First-principles data

Q: What does SevenNet-0 (machine-learned potential) give for CsCl-type NdCd?
A: The ΔEf is -0.33 eV per atom.

Task: estimate the DFT (PBEsol) result for RhSn2 [Cmce].
Answer: ΔEf -0.47 eV per atom

Q: What does PET-OMat-S+D3(BJ) (machine-learned potential) give for BeAlGaTe4 [I-4] (1 + 1 superlattice)?
A: The ΔEf is -0.33 eV per atom.

Q: What does DFT (PBEsol) give for Mo2 Ni1 Rh1 [Pmmn]?
A: The ΔEf is -0.13 eV per atom.

Q: What does HSE06 hybrid DFT give for calcium zinc oxysulfide [P63mc]?
A: The ΔEf is -1.98 eV per atom.

Task: estimate the r2SCAN meta-GGA result for Zr2Nb2AlGa [P4/nmm] (2 + 2 superlattice).
Answer: ΔEf -0.42 eV per atom

Q: What does optPBE-vdW give for Co1 Fe1 Si1 [Pnma] (remark: doubtful: it includes the strain energy of another functional's geometry)?
A: The ΔEf is -0.30 eV per atom.

Task: estimate the HSE06 hybrid DFT result for Al2 C1 Ir1 Ni4 Ru1 [P4mm] (1 + 1 superlattice) (remark: doubtful: it includes the strain energy of another functional's geometry).
Answer: ΔEf -0.38 eV per atom

Q: What does DFT (PBEsol) give for Pt2 Si4 Ti1 Zr1 [C2/m] (2 + 2 superlattice)?
A: The ΔEf is -0.80 eV per atom.

Q: What does HSE06 hybrid DFT give for O4 Si1 Sn1 [I-4m2]?
A: The ΔEf is -2.00 eV per atom.

Q: What does DFT (PBEsol) give for Cs1 P1 Rb1 Sb1 Zn2 [P3m1] (1 + 1 superlattice)?
A: The ΔEf is -0.33 eV per atom.

Q: What does HSE06 hybrid DFT give for N4 Os1 Ru1 [P2/m] (1 + 1 superlattice)?
A: The ΔEf is 0.46 eV per atom.

Task: estimate the WC result for Ba2 Co1 Fe1 La4 [R3m] (1 + 1 superlattice) (remark: doubtful: it includes the strain energy of another functional's geometry).
Answer: ΔEf 0.13 eV per atom

Q: What does HSE06 hybrid DFT give for Ge1 La2 Ni2 Si1 Sn2 [Amm2] (1 + 1 superlattice) (remark: doubtful: it includes the strain energy of another functional's geometry)?
A: The ΔEf is -0.80 eV per atom.

In the lab, YN (Fm-3m) shows a formation enthalpy of -301 kJ/mol (298 K).
Q: What does r2SCAN meta-GGA give for B1 yttrium(III) nitride?
A: The ΔEf is -2.03 eV per atom.

Task: estimate the r2SCAN meta-GGA result for Hf1 Ni2 Si2 [I4/mmm].
Answer: ΔEf -0.78 eV per atom